Simulation summary

Calculations on a substrate-free ZrO2 film with a thickness of 12 cation layers, cut parallel to the (001) plane of the polar Pca21 crystal (polar axis c, with 1 × (F⁻ added on the positive face and O replaced by F on the negative face) per 27 Å² cell) with r²SCAN+rVV10 (remark: not checked against measurements) yield a change from the bulk in the spacing between cation layers 7 and 8 (counted from the polarization's positive face) of -0.1 %, a change from the bulk in the spacing between cation layers 8 and 9 (counted from the polarization's positive face) of 0.0 %, a change from the bulk in the spacing between cation layers 9 and 10 (counted from the polarization's positive face) of -0.2 %, a change from the bulk in the spacing between cation layers 10 and 11 (counted from the polarization's positive face) of 0.6 % and a change from the bulk in the spacing between cation layers 11 and 12 (counted from the polarization's positive face) of -1.0 %.

Calculations on a free-standing Hf0.5Zr0.5O2 slab (parent phase: monoclinic P21/c, orientation: (-111), cation layers: 8) (Hf and Zr in alternate planes, with 4 H2O taken up on each face per 44 Å² cell) with r²SCAN+rVV10 (remark: not checked against measurements; some molecules are loosely bound and turn easily; sensitive to the arrangement of H) yield a change from the bulk in the spacing between cation layers 7 and 8 (counted from the face with the higher vacuum level) of -0.2 %.

With r²SCAN+rVV10, we obtain for a vacuum-separated HfO2 (110) slab containing 8 cation planes and constructed from the tetragonal structure (space group P42/nmc) (indexed on a 3.6 × 3.6 × 5.2 Å cell, with 2 × (O replaced by 2 F) on each face per 26 Å² cell) (remark: not checked against measurements; it may have no barrier to the lower form; only metastable) a change from the bulk in the spacing between cation layers 7 and 8 (counted from the face with the higher vacuum level) of 5.7 %.

Calculations on a (110) slab in vacuum with 16 cation layers cleaved from bulk rock-salt ZnO (space group Fm-3m) (bare) with r²SCAN+rVV10 (remark: this method missed its lab check) yield a change from the bulk in the spacing between cation layers 7 and 8 (counted from the surface, mean of both faces) of -0.2 % and a change from the bulk in the spacing between cation layers 8 and 9 (counted from the surface, mean of both faces) of 0.2 %.

Calculations on a (210) slab in vacuum with 14 cation layers cleaved from bulk rock-salt MgO (space group Fm-3m) (bare) with r²SCAN+rVV10 (remark: this method missed its lab check) yield a change from the bulk in the spacing between cation layers 7 and 8 (counted from the surface, mean of both faces) of 0.1 %.

With r²SCAN+rVV10, we obtain for an unsupported 16-cation-layer slab model of the rutile (P42/mnm) TiO2 (001) surface (bare) (remark: this method missed its lab check) a change from the bulk in the spacing between cation layers 7 and 8 (counted from the surface, mean of both faces) of -14.6 % and a change from the bulk in the spacing between cation layers 8 and 9 (counted from the surface, mean of both faces) of 14.9 %.